With r²SCAN+rVV10 with HSE06 band edges, we obtain for a cubic RuAl(110)/orthorhombic LaScO3(001) stack (remark: this method failed a lab check: a barrier's change between two metals on one substrate) an Ec − EF at the interface of 1.92 eV and an EF − Ev at the interface of 3.92 eV. With r²SCAN+rVV10, we obtain for orthorhombic Cr3C2(001) covered by TiSi2(010) (Fddd) a W_sep of 3.93 J m⁻², a shortest interatomic distance across the interface of 1.98 Å and a work function difference (film minus the substrate) of -0.58 eV. Calculations on cubic Ag2O(110) covered by tetragonal SnO2(100) with r²SCAN+rVV10 yield a W_sep of 1.37 J m⁻², a shortest interatomic distance across the interface of 2.07 Å and an interface dipole barrier of 2.27 eV. With r²SCAN, we obtain for the interface between ScSi and Si(111), with interfacial Sn an interface energy E_int of 1.04 J m⁻². Calculations on tetragonal LaCuOS(101) covered by orthorhombic ZrSi(010) with r²SCAN+rVV10 yield a shortest interatomic distance across the interface of 1.77 Å and an interface dipole barrier of 0.89 eV. Calculations on a-Y0.7B0.3O1.09N0.27 on top of 4H-SiC with dielectric-dependent PBE0 (remark: a learned potential made the glass) yield a calculated Eg (insulator) of 5.120 eV. Calculations on rhombohedral MgAl2Se4(0001) covered by tetragonal Nb5Ge3(211) with r²SCAN+rVV10 (remark: this method failed a lab check: work of separation) yield a W_sep of 0.51 J m⁻². Calculations on a Sr(111) coating on KCl(001) with r²SCAN+rVV10 yield an interlayer distance at the interface of 3.43 Å. Calculations on the interface between ErGa2 and Si(001) with r²SCAN yield an interface energy E_int of 0.79 J m⁻². Calculations on Pm-3m RuAl(100) on Pmc21 AlGaN2(010) [wurtzite (10-10)] with r²SCAN+rVV10 (remark: this method failed a lab check: work of separation) yield a W_sep of 3.02 J m⁻². With r²SCAN+rVV10 with HSE06 band edges, we obtain for a B2 ErMg(111)/orthorhombic OsAs2(010) stack (remark: this method failed a lab check: a barrier's change between two metals on one substrate; 4f levels left out) an Ec − EF at the interface of 0.31 eV and an EF − Ev at the interface of 0.94 eV. With r²SCAN+rVV10 with HSE06 band edges, we obtain for the Ru(10-10)–1L GeS interface (remark: the sheet didn't stay whole; this method failed a lab check: a barrier's change between two contacts, against spectra) an Ec − EF at the interface of 0.466 eV and an EF − Ev at the interface of 1.934 eV. With HSE06 with spin–orbit coupling, we obtain for AlAs0.875Sb0.125/GaAs0.8125Sb0.1875 on GaAs(001) a conduction band offset ΔEc (positive if lower in the first layer) of -0.029 eV, a valence band offset ΔEv (positive if lower in the second layer) of -0.606 eV, a calculated band gap Eg of the first layer of 1.624 eV and a calculated band gap Eg of the second layer of 0.989 eV. Calculations on Pm-3m NdZn(110) on Pn-3m Cu2O(110) with r²SCAN+rVV10 (remark: this method failed a lab check: work of separation) yield a W_sep of 3.86 J m⁻². Calculations on S substituting for C at the Mo(110)/4H-SiC(0001) interface (1.22×10¹⁴ per cm²) with r²SCAN (remark: the cell has a built-in field; a lone dopant may differ; an idealized interface; this method failed its lab check on Si and Ge) yield a Schottky barrier height for electrons, φBn of 1.45 eV and a SBH for holes of 1.15 eV. With r²SCAN+rVV10, we obtain for rhombohedral Ni3S2(10-11) covered by B2 TbMg(100) a W_sep of 3.34 J m⁻², a shortest interatomic distance across the interface of 2.51 Å and a work function difference (film minus the substrate) of -1.78 eV. Calculations on a-Si0.9Hf0.1O2 on top of 1L MoTe2 with r²SCAN (remark: a learned potential made the glass; this method failed its lab check) yield a density of the insulating layer of 2.778 g/cm³ and a gate dielectric optical permittivity ε_opt of 2.253. Calculations on the AlN/GaN(0001) heterostructure with an interfacial N atom replaced by Bi (0.71×10¹⁴ per cm²) with r²SCAN yield a segregation energy E_seg from the GaN interior of 0.00 eV and a segregation energy E_seg from the AlN interior of -1.78 eV. With HSE06 with spin–orbit coupling, we obtain for Ge/InGaP (In fraction 0.4375) (substrate: Ge(110)) (remark: this method failed a lab check: barrier for electrons) a conduction band offset ΔEc (positive if lower in the first layer) of 0.224 eV. With r²SCAN+rVV10 with HSE06 band edges, we obtain for a Cu(001) coating on YF3(010) an Ec − EF at the interface of 3.64 eV. Calculations on a-B0.8Ga0.2O1.5 on top of GaN with dielectric-dependent PBE0 (remark: a learned potential made the glass) yield a calculated Eg (insulator) of 8.519 eV. With r²SCAN+rVV10 with HSE06 band edges, we obtain for a hexagonal Ru(10-10)/cubic PbS(100) stack (remark: this method failed a lab check: a barrier's change between two metals on one substrate) an EF − Ev at the interface of 0.25 eV. With r²SCAN, we obtain for the interface between ZrCr2 and diamond(110) an interface energy E_int of 3.18 J m⁻². Calculations on trigonal Mg3Nb6O11(0001) covered by cubic RbMnF3(111) with r²SCAN+rVV10 yield a W_sep of 1.51 J m⁻², a shortest interatomic distance across the interface of 1.96 Å and an interface dipole barrier of -2.33 eV. Calculations on the crystalline HfC–a-ZrO2 interface with r²SCAN (remark: a learned potential made the glass; this method failed its lab check) yield an effective work function of 4.291 eV. Calculations on Cu(001) on WC-ended W2C(110) (ζ-Fe2N structure) with r²SCAN+rVV10 yield a W_sep of 3.32 J m⁻², a work of adhesion (capped at twice the metal surface energy) of 3.32 J m⁻², a Young contact angle θY of 50 deg and an interlayer distance at the interface of 1.45 Å. Calculations on tetragonal Ba2ZnN2(110) covered by hexagonal Ru(0001) with r²SCAN+rVV10 yield a shortest interatomic distance across the interface of 1.79 Å and an interface dipole barrier of 3.01 eV. With r²SCAN with HSE06 band edges, we obtain for the largely disordered Tc3Ca–a-ZrO2 interface, with 2 O/nm² at the interface (remark: a learned potential made the glass; doubtful) an EF − Ev at the interface of 4.157 eV. With dielectric-dependent PBE0, we obtain for amorphous Ga0.7Hf0.3O1.2N0.3 on GaN (remark: a learned potential made the glass) a calculated Eg (insulator) of 4.311 eV. With HSE06 with spin–orbit coupling, we obtain for In0.125Ga0.875As0.25Sb0.75/GaSb (substrate: GaSb(001)) a conduction band offset ΔEc (positive if lower in the first layer) of 0.336 eV, a valence band offset ΔEv (positive if lower in the second layer) of -0.046 eV, a calculated band gap Eg of the first layer of 0.299 eV and a calculated band gap Eg of the second layer of 0.589 eV. With r²SCAN, we obtain for the interface between Pt and Ga2AsSb(001) an interface energy E_int of -0.98 J m⁻². Calculations on Sc(0001) on CaMoO4(001) (scheelite structure) with r²SCAN+rVV10 with HSE06 band edges (remark: the interface didn't stay intact) yield an Ec − EF at the interface of 0.51 eV.